AgCu4NiSn2 in Pm
functional: r²SCAN
shortest center-to-vertex distance in the Sn coordination polyhedron: 2.636 angstrom
first-shell Sn bond distance (max.): 2.978 angstrom

Ag3Cu3Sn2 in Pm
functional: GGA-PBEsol
shortest center-to-vertex distance in the Sn coordination polyhedron: 2.735 angstrom
first-shell Sn bond distance (max.): 3.001 angstrom

Sn3Ge3N8 in C2
functional: r²SCAN
shortest center-to-vertex distance in the Sn coordination polyhedron: 2.016 angstrom
first-shell Sn bond distance (max.): 2.073 angstrom

SnPtTe4 in P2/m
functional: PBE+D3(BJ)
shortest center-to-vertex distance in the Sn coordination polyhedron: 2.962 angstrom
first-shell Sn bond distance (max.): 2.990 angstrom

HfSnTe3S in Pm
functional: r2SCAN+D3(BJ)
shortest center-to-vertex distance in the Sn coordination polyhedron: 2.811 angstrom
first-shell Sn bond distance (max.): 3.326 angstrom

MgSnZn2O4 in Cm
functional: rev-vdW-DF2
shortest center-to-vertex distance in the Sn coordination polyhedron: 2.139 angstrom
first-shell Sn bond distance (max.): 2.295 angstrom

Ni3Cu3Sn2 in Pm
functional: GGA-PBE
shortest center-to-vertex distance in the Sn coordination polyhedron: 2.655 angstrom
first-shell Sn bond distance (max.): 2.791 angstrom

Sn3GeSi2N8 in Pm
functional: GGA-PBE
shortest center-to-vertex distance in the Sn coordination polyhedron: 1.988 angstrom
first-shell Sn bond distance (max.): 2.124 angstrom

SnGe3Si2N8 in Pm
functional: GGA-PBE
shortest center-to-vertex distance in the Sn coordination polyhedron: 1.970 angstrom
first-shell Sn bond distance (max.): 2.029 angstrom

Cu6SnMoS8 in Pm
functional: GGA-PBEsol
shortest center-to-vertex distance in the Sn coordination polyhedron: 2.421 angstrom
first-shell Sn bond distance (max.): 2.428 angstrom

SnGe2Si3N8 in Pm
functional: GGA-PBEsol
shortest center-to-vertex distance in the Sn coordination polyhedron: 1.953 angstrom
first-shell Sn bond distance (max.): 2.035 angstrom

Au3CdSn in P3m1, under +2.4% shear between [11-20] and [0001]
functional: GGA-PBEsol
remark: doubtful
shortest center-to-vertex distance in the Sn coordination polyhedron: 2.760 angstrom
first-shell Sn bond distance (max.): 3.355 angstrom

Zr2SnPtS8 in C2/m
functional: GGA-PBE
shortest center-to-vertex distance in the Sn coordination polyhedron: 2.565 angstrom
first-shell Sn bond distance (max.): 2.691 angstrom

SnZnS2 in Pm
functional: rVV10
shortest center-to-vertex distance in the Sn coordination polyhedron: 2.676 angstrom
first-shell Sn bond distance (max.): 2.701 angstrom

Sn2OH2 in C2/m
functional: rev-vdW-DF2
shortest center-to-vertex distance in the Sn coordination polyhedron: 1.923 angstrom
first-shell Sn bond distance (max.): 2.187 angstrom

Pt3Zn3Sn2 in Pm
functional: GGA-PBE
shortest center-to-vertex distance in the Sn coordination polyhedron: 2.625 angstrom
first-shell Sn bond distance (max.): 3.054 angstrom